Simulation summary

When Ba3CeSn2O9 (P-3m1) is calculated with r2SCAN meta-GGA, the electron DOS mass mde is 40 m0, the effective density of states in the conduction band at 300 K is 6.4e+21 per cm³, the energy of the next conduction band above the lowest one is 0.16 eV, the valence-band hole effective mass is 3.1 m0, the hole DOS effective mass is 9.4 m0 and the effective DOS Nv (T = 300 K) is 7.2e+20 per cm³.

When yttrium(III) selenide (C2/m, monoclinic) is calculated with r2SCAN+rVV10, the minimum Y–Se interatomic distance is 2.84 Å.

We ran r2SCAN+rVV10 on C14H16CuN2O6 (P-1, triclinic) and found that its electron occupation of the 2p subshell per carbon atom is 2.7, its carbon 2p band centre (filled states only, valence band top at zero) is -5.59 eV, its electron occupation of the 2p subshell per oxygen atom is 4.7 and its oxygen 2p band centre (filled states only, valence band top at zero) is -4.24 eV.

We ran r2SCAN meta-GGA on Ca2Ni3PtSi4 (P-4m2, tetragonal) and found that its calculated VBM–CBM gap is 0.0 eV.

We ran r2SCAN+U on Cl8InNaPu2 (P2/m, monoclinic) and found that its mean Na Bader volume is 10.0 Å3, its mean In Bader volume is 30.6 Å3, its mean Pu Bader volume is 21.1 Å3 and its mean Cl Bader volume is 35.8 Å3.

When C24H16Cl2Cu2N2O2 (P-1) is calculated with r2SCAN+rVV10 shifted to the HSE06 gap, the refractive index at 589 nm for light polarized at 23° to a is 1.68, the refractive index at 589 nm at 36° to the c axis is 2.32 and the n(589 nm) at 40° from the b axis is 2.93.

We ran r2SCAN meta-GGA on CuRh3Y4 (P4/mmm, tetragonal) and found that its elastic shear modulus is 33.3 GPa, its Young's modulus is 90.3 GPa, its Poisson's ratio ν is 0.35, its density is 7.50 g/cm^3, its incompressibility K is 104 GPa and its universal anisotropy is 0.06.

When Cu3Ge4InLa2 (P-4m2, tetragonal) is calculated with r2SCAN meta-GGA, the PDOS(EF) of lanthanum 5d orbitals per eV per atom of La is 0.18, the PDOS(EF) of lanthanum 4f orbitals per eV per atom of La is 0.059, the PDOS(EF) of copper 3d orbitals per eV per atom of Cu is 0.064, the PDOS(EF) of indium 5s orbitals per eV per atom of In is 0.008, the PDOS(EF) of indium 5p orbitals per eV per atom of In is 0.027 and the PDOS(EF) of germanium 4s orbitals per eV per atom of Ge is 0.020.

When Cl4CsIn2K (P2/m, monoclinic) is calculated with HSE06 hybrid DFT, the calculated VBM–CBM gap is 3.1 eV.

When TiV3Se8 (R-3m) is calculated with r2SCAN+rVV10, the Ti atomic magnetic moment μ(Ti) is 0.17 μ_B and the V atomic magnetic moment μ(V) is 1.27 μ_B.

When Na3In3CrBr8 (C2/m) is calculated with r2SCAN+U+rVV10, the electron DOS mass mde is 2.8 m0, the effective density of states in the conduction band at 300 K is 1.2e+20 per cm³, the energy offset of the next same-spin conduction band is 1.06 eV, the energy separation to the opposite-spin conduction band minimum is 0.75 eV, the valence-band hole effective mass is 6.2 m0 and the hole DOS effective mass is 3.2 m0.

When Mg2IrH5 (I4mm) is calculated with r2SCAN+SOC, the hole-band spin splitting is 41 meV, the valence-band spin-splitting constant is 0.48 eV Å and the CB spin splitting is 0.00 meV.

When BiBr6In2Rb (R3, rhombohedral) is calculated with r2SCAN+rVV10, the electron occupation of the 4p subshell per rubidium atom is 6.0, the rubidium 4p band centre (filled states only, valence band top at zero) is -10.05 eV, the electron occupation of the 6s subshell per bismuth atom is 2.0, the bismuth 6s band centre (filled states only, valence band top at zero) is -9.95 eV, the electron occupation of the 6p subshell per bismuth atom is 2.0 and the electron occupation of the 5s subshell per indium atom is 1.9.

When In3Mg2Sn (Fmmm, orthorhombic) is calculated with r2SCAN meta-GGA, the CIELAB lightness is 94, the color coordinate a* is -1, the colour coordinate b* is 5 and the CIELAB chroma C* is 6.

We ran r2SCAN meta-GGA on MgO6Pb2Re (Fm-3m, cubic) and found that its Re atomic magnetic moment μ(Re) is 0.48 μ_B.

We ran r2SCAN+rVV10 on the 121Sb Mössbauer spectrum of Au2SbSr2 (Immm, orthorhombic) and found that its isomer shift (IS) at the Sb site relative to InSb is -0.03 mm/s, its Sb quadrupole interaction eQV_zz is 8.79 mm/s, its electric field gradient Vzz at Sb is -20.0 ×10²¹ V/m² and its Sb quadrupolar asymmetry parameter ηQ is 0.16.

We ran r2SCAN meta-GGA on Sc2MnPd (P4/mmm) and found that its resistivity–mean free path product along the worst axis is 12.1 ×10⁻¹⁶ Ω m² and its current spin polarization is 55 %.

When CrF6H8N2Na (Fm-3m, cubic) is calculated with r2SCAN+U, the electron band mass is 3.70 m0.

When TlV3O6(SeO3)2 (P63) is calculated with r2SCAN+rVV10, the calculated direct band gap is 2.88 eV and the calculated SOC-corrected band gap is 2.79 eV.

We ran r2SCAN+rVV10 on HoLa2Na3Se6 (C2/m, monoclinic) and found that its electric field gradient Vzz at La is 3.64 ×10²¹ V/m², its La quadrupolar asymmetry parameter ηQ is 0.10, its absolute value of eQV_zz/h at the lanthanum nucleus is 18.1 MHz and its highest nuclear quadrupole resonance frequency of lanthanum is 3.88 MHz.

We ran r2SCAN meta-GGA on ordered Hf0.5Zr0.5Rh (Amm2, orthorhombic) and found that its Drude plasma energy ħΩ_p is 4.19 eV, its vF,rms is 4.35 ×10⁵ m/s, its ρλ is 12.9 ×10⁻¹⁶ Ω m², its min. plasma freq. is 3.31 eV, its highest plasma frequency ωp in any direction is 4.98 eV and its resistivity–mean free path product along the best axis is 9.28 ×10⁻¹⁶ Ω m².

We ran r2SCAN meta-GGA on ordered Sc3Te0.5Se1.5 (P21/m, monoclinic) and found that its Fermi-level density of states g(EF) in the presence of SOC is 0.48 per eV per atom.

We ran r2SCAN meta-GGA on Ag3Mg13 (P-6m2, hexagonal) and found that its PDOS(EF) of silver 4d orbitals per eV per atom of Ag is 0.021.

When manganese hydrazinium sulfate (P-1, triclinic) is calculated with r2SCAN+U+rVV10, the elastic constant C11 is 99.2 GPa, the elastic constant C12 is 37.2 GPa, the elastic constant C13 is 26.0 GPa, the elastic constant C22 is 58.5 GPa, the elastic constant C23 is 23.3 GPa and the elastic constant C33 is 74.6 GPa.

When Au4Ca2MgSr (R-3m, rhombohedral) is calculated with r2SCAN meta-GGA, the reflectance (λ = 450 nm) is 53 %, the reflectance (λ = 550 nm) is 61 %, the reflectance (λ = 633 nm) is 65 % and the reflectance (λ = 650 nm) is 66 %.

When FeMoNi6 (P4/mmm, tetragonal) is calculated with r2SCAN meta-GGA, the elastic constant C11 is 318 GPa, the elastic constant C12 is 189 GPa, the elastic constant C13 is 184 GPa, the elastic constant C33 is 306 GPa, the elastic constant C44 is 131 GPa and the elastic constant C66 is 118 GPa.

We ran r2SCAN+rVV10 on CaCl6KPr (P-31c, trigonal) and found that its in-plane electron effective mass m*ab is 3.1 m0 and its electron effective mass along c is 8.5 m0.

When CaMgPt2Ga2 (P-3m1) is calculated with r2SCAN meta-GGA, the atomic volume is 19 Å3/atom.

When AgRaS3Yb (C2/m, monoclinic) is calculated with r2SCAN meta-GGA, the minimum Ag–S interatomic distance is 2.61 Å, the minimum Yb–S interatomic distance is 2.75 Å and the minimum Ra–S interatomic distance is 3.13 Å.

We ran r2SCAN+rVV10 on Ce2Sb (I4/mmm, tetragonal) and found that its density is 7.34 g/cm^3.

When Ag5Ge2Sr (Immm, orthorhombic) is calculated with r2SCAN meta-GGA, the hyperbolic spectral bandwidth Δ(ħω) is 0.00 eV and the mean imaginary dielectric constant ε₂ due to interband transitions at wavelengths of 800 to 2500 nm is 25.

When AsOSSc3 (P21/m, monoclinic) is calculated with r2SCAN meta-GGA, the average Bader charge of Sc is 1.67 e, the average Bader charge of As is -2.03 e, the average Bader charge of O is -1.38 e and the average Bader charge of S is -1.59 e.